* H-terminated Si(001)-2×1 (except at the reaction site), reaction Al(CH3)3(g) → Al(CH3)2* + CH3* (dissociative adsorption) at the two atoms of one dimer (bare Si and bare Si), 2.36 nm² cell: r2SCAN+rVV10 (remark: its k-points omit Γ, so the gap may be too wide) calculated gap of the thin slab with its surface states (before the step) 1.17 eV, calculated gap of the thin slab with its surface states (with the products adsorbed) 1.97 eV
* amorphous SiO2 slab terminated with OH at an areal density of 4.1 nm⁻², etch step (*O)2SiF2 + CH3F(g) → (*O)SiF3 + *OCH3 (CH3F breaking the Si-O back bond; once the site has reacted with 1 HF), at the Si that starts bonded to F at 1.57, F at 1.58, O at 1.60 and O at 1.61 Å, whose 1.61 Å bond breaks, 1.45 nm² cell: HSE06-D3(BJ)//r2SCAN+rVV10 (remark: one patch of a glass that a learned potential made; one site of one small amorphous model; the surface is metastable, as it has a lower form) calculated gap of the thin slab with its surface states (before the step) 7.42 eV, highest occupied level of the slab (before the step, relative to vacuum) -8.96 eV, lowest unoccupied level of the slab (before the step, relative to vacuum) -1.54 eV, calculated gap of the thin slab with its surface states (at the transition state) 4.27 eV, calculated gap of the thin slab with its surface states (with the products adsorbed) 6.96 eV